Formula & Symmetry & Method & Result \\
\hline
PbZrO$_2$Se & No. 123 & B3LYP & calculated minimum direct band gap 2.200 eV \\
InGa3As3Bi & Amm2 & MACE-MPA-0 (machine-learned potential) & shear modulus (VRH average) 20.83 GPa; polycrystalline Young's modulus (Hill) 54.71 GPa \\